Computed values

According to HSE06, a Ga vacancy near the Al2O3/As-terminated In0.5Ga0.5As(001) interface (In0.5Ga0.5As side of interface 1 (upper As-terminated (001) face, against Al2O3), 5.4 Å deep, coordinated by 4 As) (remark: one site in one model; one charge is only metastable; not converged with the cell's size; this method missed its lab check) has a transition level above valence band of In0.5Ga0.5As (-1/-2) of 0.60 eV, a transition level below conduction band of In0.5Ga0.5As (-1/-2) of -0.08 eV, a transition level above valence band of amorphous Al2O3 (-1/-2) of 4.67 eV and a transition level below conduction band of amorphous Al2O3 (-1/-2) of 0.77 eV.
At the transition-state theory on r²SCAN+rVV10 level, the reaction SiH3(NiPr2) → SiH3* + NiPr2* (dissociative adsorption) on pristine Ta(110) surface (1.23 nm² slab cell) (remark: this method missed its lab check on barriers; a barrierless path may exist; a lower path may exist) shows a log10 of the rate constant of crossing the barrier in s⁻¹ (from the adsorbed state, 100 °C) of 10.6, a log10 of the rate constant of crossing the barrier in s⁻¹ (from the adsorbed state, 200 °C) of 11.1, a log10 of the rate constant of crossing the barrier in s⁻¹ (from the adsorbed state, 300 °C) of 11.5 and a log10 of the rate constant of crossing the barrier in s⁻¹ (from the adsorbed state, 400 °C) of 11.7.
According to r²SCAN on HSE06 geometries, the complex formed by hafnium replacing aluminum and an aluminum vacancy defect in theta-Al2O3 (charge -1, spin 1/2, on the Al site with 4 O at a mean 1.77 Å and the Al site with 6 O at a mean 1.93 Å, about Cs symmetry, nucleus: Al with 6 O at 1.84 to 2.05 Å, 1.89 Å from the atom with the most spin, mean of 2 alike) (remark: the isotropic part lacks core polarization) has an isotropic ²⁷Al hyperfine coupling a of -24.8 MHz and an axial ²⁷Al hyperfine coupling b (A∥ = a + 2b) of 1.02 MHz.
According to RPBE, Y at the Σ17 (530)[001] symmetrical tilt grain boundary in body-centred cubic Mo (one solute per 0.87 nm² of boundary area) (remark: the same calculation in r2SCAN missed its lab check) has a segregation energy from a substitutional site in bulk Mo (negative if bound) (most stable site) of -1.31 eV.
At the optB88-vdW//rev-vdW-DF2 level, the reaction Hf(N(CH3)2)3Cp(g) + 6 SiH2Cl2(g) → HfSi(s) + 2 SiHCl3(g) + 3 SiCl2(g) + 4 C2H4(g) + 3 HCN(g) + 7 H2(g) (remark: this method missed its lab check, putting depositions too far uphill) shows an electronic reaction energy of 12.27 eV, a reaction free energy with each gas at 1 bar (200 °C) of 2.98 eV, a reaction free energy with each gas at 1 bar (300 °C) of 1.31 eV and a reaction free energy with each gas at 1 bar (400 °C) of -0.37 eV.
According to optB88-vdW//rev-vdW-DF2, the reaction AlH3(N(CH3)3)* → AlH3* + N(CH3)3* on Al/Co-terminated CoAl(110) precovered with 6.6 Cl per nm² (0.91 nm² cell) (remark: the same calculation in rev-vdW-DF2 missed its lab check on clean surfaces' barriers; no saddle was found on the path) has an energy of the proposed path's top relative to the gas-phase reactant of -1.72 eV.
At the transition-state theory on rev-vdW-DF2//r²SCAN+rVV10 level, the etch step (*Ge)2(*GeH)Ge(SH) + HF(g) → (*Ge)2GeF(SH) + *GeH2 (HF breaking the Ge-Ge dimer bond) on Ge(100)-(2×1) with one SH and one H on each dimer, all SH on the same side of the dimer row (site Ge starting with bonds to S at 2.26 Å and to Ge at 2.45, 2.46, 2.50 Å, 1.28 nm² cell) (remark: r2SCAN+rVV10 missed its lab check on barriers) shows a log10 of the rate of crossing the barrier in s⁻¹ (from the gas at 1 Torr, per free site, 25 °C) of -12.5, a log10 of the rate of crossing the barrier in s⁻¹ (from the gas at 1 Torr, per free site, 250 °C) of -5.8, a log10 of the rate of crossing the barrier in s⁻¹ (from the gas at 1 Torr, per free site, 600 °C) of -2.1, a log10 of the rate constant of crossing the barrier in s⁻¹ (from the adsorbed state, 25 °C) of -9.7, a log10 of the rate constant of crossing the barrier in s⁻¹ (from the adsorbed state, 250 °C) of 0.0 and a log10 of the rate constant of crossing the barrier in s⁻¹ (from the adsorbed state, 600 °C) of 5.1.
At the r²SCAN+rVV10 level, the reaction Hf* + 4 F* + NH3(g) → Hf vacancy + HfF4(NH3)(g) at a top Hf atom (originally bonded to 6 F; already out on the surface, 6.3 Å from its lattice site) on fluorinated monoclinic HfO2(-111), with 18.3 F per nm² (in a rebuilt form of the surface, 1.31 nm² cell) (remark: not checked against measurements; the surface has many rebuilt forms, and lower ones may exist; the surface is metastable, as it has a lower form) shows an overall reaction energy per atom removed of 1.47 eV.
At the rev-vdW-DF2 on r²SCAN+rVV10 geometries level, the reaction Si-CH3 + CH3OH → Si-OCH3 + CH4 of one molecule with one Si-CH3 bond in organosilicate glass (SiCOH) with one methyl group to three Si (modelled as Si30C10O55H30) (at one 1.83 Å bond picked as typical, with the attacked Si bonded to O at 1.61, O at 1.62, O at 1.64 and C at 1.83 Å, and the leaving C to 3 H and 1 Si at angles of 110°, 111° and 112° to the bond) (remark: barely checked against measurements; the glass is a bond-switching model; probably about 0.2 eV too low, to judge by coupled cluster on molecules) shows a transition-state energy (relative to the free gas and the empty glass) of 1.50 eV and an activation barrier (from the molecule's lowest state beside the bond) of 1.59 eV.
At the r²SCAN+rVV10 level, the reaction O-H* + TiCl4 → O-TiCl3* + HCl (first ligand exchange) on GaAs(110), with one OH on each top Ga and one H on each top As (1.35 nm² cell) shows a H-Cl distance at the transition state (a bond that the reaction forms) of 1.50 Å, a Ti-O distance at the transition state (a bond that the reaction forms) of 1.81 Å, a O-H distance at the transition state (a bond that the reaction breaks) of 1.28 Å, a Ti-Cl distance at the transition state (a bond that the reaction breaks) of 2.91 Å and a lower bound on the transition state's imaginary frequency of 685 cm-1.
At the optB88-vdW//rev-vdW-DF2 level, Ir(MeCp)(cod) adsorbed on Ir(100) (cod: 1,5-cyclooctadiene) (remark: the same calculation in rev-vdW-DF2 missed its lab check on binding energies) shows a harmonic free energy of adsorption at 10 Pa (200 °C) of -0.34 eV, a harmonic free energy of adsorption at 10 Pa (300 °C) of -0.06 eV and a harmonic free energy of adsorption at 10 Pa (400 °C) of 0.23 eV.
At the HSE06 on r²SCAN geometries level, an O atom (bonded to 1 Ga and 2 Zn; 3.18 Å from the defect) at an O vacancy holding one H (charge +1; as H on metal; the missing O was bonded to 2 Ga and 1 Zn; nearest metals Ga at 1.8 Å, Zn at 2.1 Å, Ga at 2.7 Å, Ga at 3.6 Å and Ga at 3.6 Å) in amorphous Ga-Zn oxide (Ga:Zn = 2:1) (remark: such values missed their lab check; a learned potential made the glass) shows a quadrupole coupling C_Q of ¹⁷O of 6.02 MHz.
At the r²SCAN level, an O atom (bonded to 2 Ga and 1 Zn; to 3 Ga and 1 Zn without the defect; 3.45 Å from the defect) at interstitial H (charge -1; as a hydroxyl; nearest metals Ga at 2.5 Å, Ga at 2.5 Å, Ga at 2.7 Å, Ga at 2.9 Å and Zn at 2.9 Å) in amorphous 1:4:1 indium-gallium-zinc oxide (remark: not checked against measurements; a learned potential made the glass; metals trap two of the electrons, and in HSE06 such forms are almost never as stable as charge +1; includes a lasting rearrangement of the glass; without the cell's charged background, about 0.2 eV higher per unit of positive charge; with the core hole its sign may differ) shows an initial-state O 1s binding-energy shift (relative to its element's mean in the defect-free film) of 0.03 eV and an initial-state O 1s binding-energy shift (relative to the same atom without the defect) of 0.12 eV.
At the RPBE//rev-vdW-DF2 level, CNH adsorbed on the Si/Ti-terminated Ti5Si3(0001) surface (remark: the same calculation in rev-vdW-DF2 missed its lab check; the program warned about an electronic state; an adsorbed atom has sunk below the surface) shows a formation energy (against CH4(g), NH3(g) and H2(g)) of 1.19 eV.
According to r²SCAN, an O atom (bonded to 4 Zn; 2.64 Å from the defect) at an O vacancy holding one H (charge -1; as H on metal; the missing O was bonded to 2 Ga and 1 Zn; nearest metals Ga at 1.4 Å, Ga at 1.6 Å, Zn at 1.7 Å, Zn at 3.2 Å and Zn at 3.3 Å) in amorphous Ga-Zn oxide (Ga:Zn = 1:5) (remark: not checked against measurements; a learned potential made the glass; it may ionize in a larger cell; metals trap two of the electrons, and in HSE06 such forms are almost never as stable as charge +1; without the cell's charged background, about 0.2 eV higher per unit of positive charge; with the core hole its sign may differ) has an initial-state O 1s binding-energy shift (relative to its element's mean in the defect-free film) of -0.19 eV and an initial-state O 1s binding-energy shift (relative to the same atom without the defect) of -0.25 eV.
According to HSE06 on r²SCAN+rVV10 geometries, zinc-blende Al0.67Sc0.33N co-doped with 4.17% Zn on the cation sublattice and 4.17% O on the anion sublattice (0 GPa, Al30Sc16Zn2N46O2 quasirandom supercell, single configuration) (remark: not checked against measurements) has a highest filled level relative to the wurtzite phase's (aligned at the anions) of -0.15 eV and a lowest empty level relative to the wurtzite phase's (aligned at the anions) of -0.62 eV.
According to LAK on r²SCAN geometries, an H atom (neighbours Zn at 1.59 Å (which has 3 O), Zn at 1.89 Å (4 O); nearest O at 2.44 and 2.64 Å) at an O vacancy with one H 3.5 Å away (charge -1; as H on metal; the missing O was bonded to 1 In and 3 Zn; the metals nearest to the vacant site are In at 1.6 Å, Zn at 1.9 Å, Zn at 2.6 Å, Zn at 2.6 Å and Zn at 3.0 Å) in a-InZnO (In:Zn = 1:5) (remark: such values missed their lab check, which had only other elements; a learned potential made the glass; metals trap two of the electrons, and in HSE06 such forms are almost never as stable as charge +1; includes a lasting rearrangement of the glass) has a quadrupole coupling C_Q of ²H of 0.084 MHz and a field-gradient asymmetry η of 0.01.
According to r²SCAN+rVV10, lone rhenium atom on a free-standing one-layer 1T-ZrS2 membrane with one missing S atom in the top face (relaxed adsorption geometry, approach from above, periodic sheet of 47 atoms) has a highest filled level relative to the vacuum (on the atom's side) of -5.79 eV and a lowest empty level relative to the vacuum (on the atom's side) of -5.04 eV.
According to B2GP-PLYP-D3(BJ)//ωB97X-D3(BJ), the gas-phase dissociative electron attachment e⁻ + ScEt2(NH2) → ScEt2 + NH2⁻ (remark: not checked against measurements) has a thermochemical threshold energy at 0 K of 3.83 eV.
According to r²SCAN, Y on Zr's site next to interstitial H in monoclinic ZrO2 (P21/c) (charge 0) has a Bader charge of Zr (one atom 4.1 Å from the defect's centre) of 2.65 e, a Bader charge of O (one atom 4.7 Å from the defect's centre) of -1.35 e and a Bader charge of O (one atom 5.1 Å from the defect's centre) of -1.35 e.
At the ωB97M-V/C-PCM//B3LYP-D4 level, the aqueous cleavage of the Si-C bond of SiF3-C≡CH (a cluster model of a low-k film, as made or after a plasma) by water (associative mechanism, in pure water, 3 extra water molecules treated explicitly) (remark: this method missed its lab check) shows a Gibbs energy of the reactant complex relative to the separated reactants (25 °C) of 31.1 kJ/mol, a Gibbs energy of the first intermediate relative to the separated reactants (adduct, 25 °C) of 12.5 kJ/mol, a Gibbs energy of the second intermediate relative to the separated reactants (adduct, 25 °C) of 15.1 kJ/mol, a Gibbs energy of the third transition state relative to the separated reactants (Si-C breaks and 2 H transfers, 25 °C) of 88.1 kJ/mol and a Gibbs energy of the product complex relative to the separated reactants (25 °C) of -40.1 kJ/mol.
At the LAK on r²SCAN+rVV10 geometries level, 2H-MoS2 (P63/mmc) with Re on 2% of the Mo sites (3.7×10²⁰ cm⁻³) (bulk layered crystal, periodic array of neutral dopants, at the undoped r2SCAN+rVV10 lattice, no spin-orbit coupling) (remark: not checked against measurements; its carriers are neither clearly free nor bound) shows an energy of the conduction valley at K relative to the band edge (undoped host) of 0.038 eV.
At the LAK on r²SCAN geometries level, an O atom (bonded to 2 Ga and 1 Zn; 2.77 Å from the defect) at interstitial H (charge +1; as a hydroxyl; nearest metals Ga at 2.5 Å, Ga at 2.6 Å, Ga at 2.6 Å, Ga at 2.7 Å and Ga at 3.3 Å) in a-GaZnO (Ga:Zn = 5:1) (remark: such values missed their lab check; a learned potential made the glass; includes a lasting rearrangement of the glass) shows a quadrupole coupling C_Q of ¹⁷O of -3.30 MHz.
According to r²SCAN, B on Si's site near the interface of pseudomorphic Si0.75Ge0.25 on Si(001) (depth 2.1 Å in Si0.75Ge0.25 from interface 1, 4 Si nearest neighbours) (remark: one site in one model; shallow levels aren't counted) has a stable charge across the gap of Si0.75Ge0.25 of -1 e.